Computed values

| Formula | Space group | Case | Functional | Remark | Result | experimental value |
|---|---|---|---|---|---|---|
| trigonal MgCsSbBr6 | P312 | pressurized to 1.5 GPa | PBEsol | doubtful: it relaxed to a cell whose proportions differ from the given one's by over 8% | lowest optical phonon at the zone centre (negative if imaginary) -27.21 cm⁻¹ | - |
| tetragonal SnSc2MgN4 | I-42m | - | PET-OMat-S (machine-learned potential) | - | lowest optical phonon at the zone centre (negative if imaginary) 183.3 cm⁻¹ | - |
| Ba3P2O8 | R-3m | - | PBEsol | - | lowest optical phonon at the zone centre (negative if imaginary) 59.58 cm⁻¹; mean electronic relative permittivity 3.384; long-wavelength refractive index (mean over directions) 1.839; birefringence (extraordinary less ordinary index) -0.004 | refractive index 1.514 (at 589 nm, least principal value) |
| orthorhombic PdTa2 | Fmmm | - | HSE06 | - | lowest optical phonon at the zone centre (negative if imaginary) 83.29 cm⁻¹ | - |
| tetragonal VGeO4 | I-4 | under uniaxial strain of -3% in the [001] direction, other dimensions fixed | HSE06 | - | lowest optical phonon at the zone centre (negative if imaginary) 133.9 cm⁻¹ | - |
| Sr2SiO4 | Fddd | - | PET-MAD-S 1.6 (machine-learned potential) | - | lowest optical phonon at the zone centre (negative if imaginary) 66.96 cm⁻¹; mean lattice thermal conductivity at 300 K 4.610 W/(m K); mean lattice thermal conductivity at 300 K with a single isotope of each element 4.635 W/(m K) | - |
| tetragonal MgBa2 | I4/mmm | - | PBEsol | - | lowest optical phonon at the zone centre (negative if imaginary) 61.38 cm⁻¹; resistivity from phonons at 300 K (in the basal plane) 44.64 μΩ cm; resistivity from phonons at 300 K (along c) 84.57 μΩ cm; electron-phonon coupling constant λ 0.441; electrons' mean free path at 300 K 4.007 nm | - |
| monoclinic SnBr2 | C2/m | uniaxial [100] strain of +1.5% | rVV10 | - | lowest optical phonon at the zone centre (negative if imaginary) 24.67 cm⁻¹ | - |
| LuSbO4 | I41/a | on the lattice of LaSbO4 | HSE06 | - | lowest optical phonon at the zone centre (negative if imaginary) 54.00 cm⁻¹ | - |
| NbCr2C2 | R-3m | +1.5% uniaxial strain along [1-100], other dimensions held | SevenNet-l3i5 (machine-learned potential) | - | lowest optical phonon at the zone centre (negative if imaginary) 133.0 cm⁻¹ | - |
| Ga5AlP4Sb2 | Pmm2 | - | r2SCAN | - | lowest optical phonon at the zone centre (negative if imaginary) 53.52 cm⁻¹; mean lattice thermal conductivity at 300 K 21.31 W/(m K); mean lattice thermal conductivity at 300 K with a single isotope of each element 21.79 W/(m K) | - |
| rhombohedral ordered MgS0.5Se0.5 | R-3m | under biaxial strain of -1% in the (0001) plane | PET-OMAD-S+D3(BJ) (machine-learned potential) | - | lowest optical phonon at the zone centre (negative if imaginary) 149.7 cm⁻¹; mean lattice thermal conductivity at 300 K 8.498 W/(m K); lattice thermal conductivity across the c axis at 300 K 7.887 W/(m K); lattice thermal conductivity along the c axis at 300 K 9.722 W/(m K); mean lattice thermal conductivity at 300 K with a single isotope of each element 8.827 W/(m K) | - |
| monoclinic BaLiBO3 | C2/m | - | SevenNet-0 (machine-learned potential) | - | lowest optical phonon at the zone centre (negative if imaginary) -177.6 cm⁻¹ | - |
| cubic In2CaO4 | Fd-3m | - | PET-MAD-S 1.6 (machine-learned potential) | - | lowest optical phonon at the zone centre (negative if imaginary) 95.51 cm⁻¹; mean lattice thermal conductivity at 300 K 14.12 W/(m K); mean lattice thermal conductivity at 300 K with a single isotope of each element 14.16 W/(m K) | - |
| monoclinic Ga2CuLiSe2S2 | C2 | under biaxial strain of -2.4% in the (010) plane | r2SCAN | - | lowest optical phonon at the zone centre (negative if imaginary) 75.01 cm⁻¹ | - |
| tetragonal Ni2YSi2 | I4/mmm | under biaxial strain of -2% in the (110) plane | PBEsol | - | lowest optical phonon at the zone centre (negative if imaginary) 117.6 cm⁻¹ | - |
| hexagonal Ba3B2Ti3O12 | P-62m | under biaxial strain of +1.6% in the (0001) plane | PBEsol | - | lowest optical phonon at the zone centre (negative if imaginary) 53.51 cm⁻¹; mean electronic relative permittivity 5.007; long-wavelength refractive index (mean over directions) 2.238; birefringence (extraordinary less ordinary index) 0.179 | - |
| ilmenite TiNiO3 | R-3 | uniaxial [1-100] strain of +3% | HSE06 | not the ground state | lowest optical phonon at the zone centre (negative if imaginary) 185.1 cm⁻¹ | - |
| tetragonal MgPtRhHf | I-4m2 | - | PET-OMat-S (machine-learned potential) | - | lowest optical phonon at the zone centre (negative if imaginary) 120.1 cm⁻¹ | - |
| Ni2B | I4/mcm | -2.4% uniaxial strain along [001] | HSE06 | - | lowest optical phonon at the zone centre (negative if imaginary) 143.4 cm⁻¹ | - |
| Pb2SeTe | Pmm2 | +0.8% uniaxial strain along [010] | PBEsol | - | lowest optical phonon at the zone centre (negative if imaginary) -37.39 cm⁻¹ | - |
| tetragonal CuAg4Si | P4/mmm | - | PET-OMat-S (machine-learned potential) | - | lowest optical phonon at the zone centre (negative if imaginary) 69.73 cm⁻¹ | - |
| orthorhombic Si2CSn | Fmm2 | under biaxial strain of +3% in the (010) plane | r2SCAN | - | lowest optical phonon at the zone centre (negative if imaginary) 144.0 cm⁻¹ | - |
| trigonal Sn2Co2ZrLa | P-3m1 | keeping the LaZrCo2Ge2 lattice | r2SCAN | - | lowest optical phonon at the zone centre (negative if imaginary) 138.0 cm⁻¹ | - |
| trigonal Au3Ca2 | P-3m1 | - | PBEsol | - | lowest optical phonon at the zone centre (negative if imaginary) 38.44 cm⁻¹ | - |
| rhombohedral AlGaPAs | R3m | uniaxial [0001] strain of -3% | HSE06 | - | lowest optical phonon at the zone centre (negative if imaginary) 75.73 cm⁻¹ | - |
| Sn3Se4Te2 | P-3m1 | +1.6% uniaxial strain along [11-20], other dimensions held | r2SCAN+D3(BJ) | - | lowest optical phonon at the zone centre (negative if imaginary) 16.36 cm⁻¹ | - |
| cubic PtMgLiAs | F-43m | - | PET-MAD-S 1.6 (machine-learned potential) | - | lowest optical phonon at the zone centre (negative if imaginary) 67.08 cm⁻¹ | - |
| tetragonal ScYSbAsO8 | I-4m2 | - | r2SCAN | - | lowest optical phonon at the zone centre (negative if imaginary) 72.30 cm⁻¹; mean electronic relative permittivity 3.759; long-wavelength refractive index (mean over directions) 1.939; birefringence (extraordinary less ordinary index) 0.120 | - |
| orthorhombic GaO | Immm | pressurized to 4 GPa | r2SCAN | - | lowest optical phonon at the zone centre (negative if imaginary) 172.6 cm⁻¹; mean lattice thermal conductivity at 300 K 20.54 W/(m K); mean lattice thermal conductivity at 300 K with a single isotope of each element 20.72 W/(m K) | - |
| CuNbAl2 | P4/mmm | - | PBEsol | - | lowest optical phonon at the zone centre (negative if imaginary) 141.6 cm⁻¹; resistivity from phonons at 300 K (in the basal plane) 8.139 μΩ cm; resistivity from phonons at 300 K (along c) 7.293 μΩ cm; electron-phonon coupling constant λ 0.146; electrons' mean free path at 300 K 22.63 nm | - |
| tetragonal Au8Mo | I4/mmm | - | PET-OMat-S (machine-learned potential) | - | lowest optical phonon at the zone centre (negative if imaginary) 52.47 cm⁻¹ | - |